Simulation summary

We ran AM05 on SiO2 [P6222] and found that its relative total energy (P1 phase taken as zero) is -26.94 meV/atom. We ran rSCAN on WO3 [P4/nmm] (remark: doubtful: it includes the strain energy of another functional's geometry) and found that its relative total energy (P1 phase taken as zero) is -46.05 meV/atom.